First-principles data

## tetragonal BiI2O2Y (#99)
SevenNet-l3i5+D3(BJ) (machine-learned potential) results
volume per atom: 24.3 Å^3/atom

## orthorhombic K2Pt3Se4 (#69)
r2SCAN meta-GGA results
calculated E_g: 1.07 eV

## orthorhombic HfTa2W3 (#65)
MACE-MPA-0 (machine-learned potential) results
ΔH_f: 0.00 eV per atom

## tetragonal Al2Co3Ge (#123)
DFT (PBEsol) results
ΔH_f: -0.46 eV per atom

## Fe3Al2Ge (P-3m1), on the lattice of Fe3Al2Si
DFT (PBEsol) results
DOS near E_F (about ±0.2 eV): 0.905 states/eV per atom
spin polarization near the Fermi level: -35.52 %
largest local spin magnetic moment μ_spin: 0.354 μ_B

## rhombohedral MgPd3 (#166)
PET-MAD-S 1.6 (machine-learned potential) results
volume per atom: 15.2 Å^3/atom

## trigonal Pt2S8Se2Sn3 (#156), [11-20] axis strained by -1.5%, remaining dimensions unchanged
PET-OMat-S+D3(BJ) (machine-learned potential) results
strain energy E_s: 2.151 meV atom⁻¹
uniaxial normal stress (compression negative): -2.275 GPa

## Cu6InGa (P-6m2)
DFT (PBEsol) results
ρ(300 K): 5.5 μΩ cm

## ZrTi3Si2Ge2 (Pm)
DFT (PBEsol) results
ΔH_f: -0.78 eV per atom

## ZnIn2SnO6 (R3), -2.4% uniaxial strain along [0001]
r2SCAN+rVV10 results
strain energy E_s: 3.718 meV atom⁻¹
uniaxial normal stress (compression negative): -4.117 GPa

## trigonal Mo3S6Te2W (#156)
HSE06 hybrid DFT results
calculated smallest valence-to-conduction band gap at the same k-point: 1.691 eV

## tetragonal Co2Pb2Sr (#139)
HSE06 hybrid DFT results
ΔH_f: 0.32 eV per atom

## rhombohedral As2K3RbZn (#160)
PBEsol0 results
calculated smallest valence-to-conduction band gap at the same k-point: 1.996 eV

## orthorhombic Cd2O4Pt (#55)
MACE-MPA-0 (machine-learned potential) results
ΔH_f: -0.99 eV per atom

## orthorhombic Cu3Pt (#47)
PET-OMAD-S (machine-learned potential) results
volume per atom: 12.4 Å^3/atom

## tetragonal Cu2P4Sr (#139)
PET-MAD-S 1.6 (machine-learned potential) results
lowest zone-centre optic mode frequency (negative when imaginary): 64.00 cm^-1

## KPbTlBr6 (P312)
HSE06 hybrid DFT results
elastic modulus C33: 10.28 GPa
elastic modulus C44: 4.04 GPa
ν_VRH: 0.338
speed of sound (longitudinal, polycrystalline): 1.927 km/s
v_t (polycrystal): 0.952 km/s
θ_D^el: 93.60 K

## monoclinic BiO3Sc (#9), -3% isotropic strain within the (001) plane
r2SCAN meta-GGA results
lowest zone-centre optic mode frequency (negative when imaginary): 43.75 cm^-1

## trigonal AsGaIn2Sb2 (#156)
DFT (PBEsol) results
remark: without LO-TO splitting
highest phonon wavenumber at q = 0 (without LO–TO splitting): 212 cm^-1

## cubic AlGaN2Sc6 (#225)
PET-OMat-S (machine-learned potential) results
G_H: 87.60 GPa
Hill-averaged Young's modulus: 207.0 GPa
frequency of the highest optical mode at Γ in the computed cell: 507.5 cm^-1
energy of mixing ΔE_mix (reference states: Sc3GaN and Sc3AlN, both in space group Pm-3m): 0.478 meV atom⁻¹
ν_VRH: 0.181
speed of sound (longitudinal, polycrystalline): 7.665 km/s

## triclinic CaLaNbO6Zn (#1)
r2SCAN meta-GGA results
volume per atom: 12.4 Å^3/atom

## tetragonal CuW5 (#123)
MACE-MPA-0 (machine-learned potential) results
ΔH_f: 0.21 eV per atom

## tetragonal Al3NbRh2 (#123)
HSE06 hybrid DFT results
DOS near E_F (about ±0.4 eV): 0.281 states/eV per atom

## monoclinic Al2As5BGaIn (#8), +3% isotropic strain within the (001) plane
MACE-MPA-0 (machine-learned potential) results
lowest zone-centre optic mode frequency (negative when imaginary): 53.76 cm^-1